Task: estimate the WC result for FeCo4Pt (space group F-43m).
Answer: net magnetization 1.67 μB per atom

Q: What does HISS give for AlCrRh4Ga2 (space group P4/mmm)?
A: The net magnetization is 0.02 μB per atom.